Calculated properties

formula, case, functional, remark, "ΔEB(Cl 2p3/2) relative to gaseous Me2AlCl, Cl bonded to Al [eV]", initial-state part of the Cl 2p3/2 shift (relative to Cl bonded to Al in gaseous AlMe2Cl) [eV], final-state (screening) part of the Cl 2p3/2 shift (relative to Cl bonded to Al in gaseous AlMe2Cl) [eV]
pristine monoclinic HfO₂(001), "Cl atom (bonded to Al, and to Hf of the surface) of intact adsorbed AlMe2Cl, at a coverage of 0.95/nm²", r2SCAN ΔSCF on r2SCAN+rVV10 geometries, "not checked against measurements; the surface is metastable, as it has a lower form; a bond of the surface opens", -0.34, 1.17, -1.51